Calculations on phosphorus at the selenium position (next to 3 Ti) in Sn2TiS2Se4 (P-3m1, trigonal) (1 in every 16 substituted) with DFT (LDA) (remark: doubtful: it includes the strain energy of another functional's geometry) yield a substitution energy E_sub of 1.45 eV.

With DFT (r2SCAN), we obtain for the (11-20) surface of GaZn3La4 (R-3m, rhombohedral) (5.2 Å thin film) a mean nearest-neighbor separation of 3.088 Å, a film thickness t from the outermost nuclear positions of 3.039 Å and a shortest interatomic contact of 3.046 Å.

Calculations on the (11-20) surface of AuBa2P (R-3m, rhombohedral) (13.9 Å thin film) with DFT-PBEsol yield a valence band maximum below the vacuum level of 3.26 eV.

Calculations on Sc2SrS4 (Cmcm, orthorhombic) with DFT (r2SCAN) yield a formation energy from the elements of -2.30 eV atom⁻¹.

With DFT-PBEsol, we obtain for a (11-20) film of MgIr2Zn6 (about 7 Å thick ({10-10} on the underlying hexagonal axes), with In for the outermost Zn) a mean nearest-neighbor separation of 2.632 Å, a distance between the outermost atomic planes of 7.296 Å and a distance from a substituted site to the nearest host atom in the film of 2.797 Å.

With hybrid DFT (HSE06), we obtain for ordered CuInSi0.5Ge0.5Se4 (C2, monoclinic) a formation energy from the elements of -0.52 eV atom⁻¹.

Calculations on the (100) surface of InCu8 (I4/mmm, tetragonal) (15.5 Å thin film) with hybrid DFT (HSE06) (remark: doubtful) yield an average DOS within approximately ±0.2 eV of the Fermi level of 0.268 states/eV per atom.

With SG4, we obtain for Hf3CN2 (P4/mmm, tetragonal) an average DOS within approximately ±0.4 eV of the Fermi level of 0.248 states/eV per atom.

Calculations on the (111) surface of Co6BSn2 (Fm-3m, cubic) (8.6 Å thin film) with hybrid DFT (HSE06) yield a calculated VBM–CBM gap of 0.00 eV.

With DFT (r2SCAN), we obtain for copper at the cobalt position in NaH3Co2Mo2O10 (C2/m, monoclinic) (1 in every 4 substituted) (remark: doubtful: two programs disagree under PBEsol) a substitution energy E_sub of 0.98 eV.

Calculations on Zr3Al2 (P42/mnm) with EAM (force field) yield a mean atomic volume of 21.1 Å³/atom.

With GAM, we obtain for the (11-20) surface of ZrTiB4 (P6/mmm) (7.7 Å film) a WF of 3.97 eV.

Calculations on the (11-20) surface of Y2NiZnO6 (R-3) (10.9 Å film) with HISS (remark: doubtful: it includes the strain energy of another functional's geometry) yield a surface energy of 1.28 J/m^2.

Calculations on the (001) surface of MgV5Ru6 (Immm) (18.9 Å film) with HSE12s yield an average DOS within approximately ±0.2 eV of the Fermi level of 0.678 states/eV per atom.

Calculations on Fe4CoAl2 (R-3m) with SevenNet-0 (machine-learned potential) (remark: without LO-TO splitting) yield a highest phonon wavenumber at q = 0 (without LO–TO splitting) of 340 cm⁻¹.

Calculations on a neutral magnesium vacancy in InPt2Mg (I4/mmm, tetragonal) (32-site supercell, all Δμ = 0 relative to the elemental phases) with DFT (r2SCAN) (remark: doubtful) yield a defect formation energy of 1.75 eV.

With HSE12s, we obtain for the (110) surface of InRh5Ta4 (P4/mmm, tetragonal) (4.1 Å thin film) (remark: doubtful: it includes the strain energy of another functional's geometry) a surface energy of 2.30 J/m^2.

With DFT (r2SCAN), we obtain for the (101) surface of Al8Si (I4/mmm, tetragonal) (3.6 Å thin film) (remark: doubtful) an average DOS within approximately ±0.2 eV of the Fermi level of 0.656 states/eV per atom.

Calculations on the (11-20) surface of MgRbSbBr6 (P312, trigonal) (14.1 Å thin film) with DFT (r2SCAN) yield a surface energy of 0.14 J/m^2.

Calculations on V8Ta3Hf (P3m1, trigonal) with PET-MAD-S 1.6 (machine-learned potential) yield a VRH shear modulus G of 58.13 GPa, a Hill Young's modulus E_H of 154.6 GPa, an elastic tensor component C11 of 231.1 GPa, an elastic tensor component C12 of 112.8 GPa, an elastic tensor component C13 of 117.4 GPa and an elastic tensor component C33 of 208.1 GPa.

With hybrid DFT (HSE06), we obtain for the (010) surface of PtNbGe (Pnma, orthorhombic) (5.9 Å thin film) (remark: doubtful: it includes the strain energy of another functional's geometry) a surface energy of 2.10 J/m^2.

With rMS-RPBEl, we obtain for the (0001) surface of SnPd2Sc2 (R-3m, rhombohedral) (4.9 Å thin film) a WF of 2.77 eV.

With hybrid DFT (HSE06), we obtain for the (010) surface of NbTa11 (Cmmm, orthorhombic) (13.9 Å thin film) an average DOS within approximately ±0.2 eV of the Fermi level of 1.008 states/eV per atom.

With DFT-PBEsol, we obtain for the (100) surface of AuCuRb2Cl2Br4 (I4/mmm, tetragonal) (3.7 Å thin film) a surface energy of 0.17 J/m^2.

With AK13, we obtain for Rh substituting for Pt (site 3 of 3) in TiPt3SSe7 (Cm) (1 in 6) a calculated E_gap (HOMO-LUMO) of 0.000 eV.

With hybrid DFT (HSE06), we obtain for the (100) surface of NiPt2Mg (I4/mmm, tetragonal) (3.9 Å thin film) (remark: doubtful) an average DOS within approximately ±0.2 eV of the Fermi level of 0.277 states/eV per atom and a spin polarization ratio near the Fermi energy of 17.51 %.

With EV93, we obtain for the (001) surface of BiAgMg (P4/nmm, tetragonal) (6.9 Å thin film) an average DOS within approximately ±0.2 eV of the Fermi level of 0.340 states/eV per atom.

Calculations on W substituting for Ni in Ni (Fm-3m) (1 in 27) with DFT (r2SCAN) yield a spin polarization ratio near the Fermi energy of -67.81 % and a maximum local spin moment of 0.809 μB.

With DFT-PBEsol, we obtain for Rb2TeO2F4 (C2/m, monoclinic) a lowest ω_opt(Γ) (< 0 if imaginary) of 52.18 cm⁻¹.

With AM05, we obtain for Na substituting for Ca in CaAgRhH6 (F-43m) (1 in 8) (remark: doubtful: the moment doesn't fit the electron count, so bands are partly filled on this k-mesh) a net magnetic moment of the simulation cell (spin only) of 0.776 μB and a maximum local spin moment of 0.037 μB.

Calculations on NbZrHf2N3 (R3m, rhombohedral) with r²SCAN+rVV10+SOC yield a mean atomic volume of 13.0 Å³/atom.

With hybrid DFT (HSE06), we obtain for tungsten at the aluminum position in yttrium monoaluminate perovskite (1 in every 8 substituted) (remark: doubtful: differences from other cells or methods may come from unequal k-meshes, smearings or other settings) a maximum local spin moment of 1.549 μB.